Computed values

1. LiCd2GaTe4 in I-42m, No. 121, P = 1.5 GPa: PBEsol wavenumber of the lowest-lying optical phonon at the Brillouin zone centre (negative if imaginary) 34.57 1/cm, ⟨ε∞⟩ 8.094, static refractive index n(0) averaged over directions 2.845
2. RbLiSe in P4/nmm, No. 129: r²SCAN formation energy -1.40 eV atom⁻¹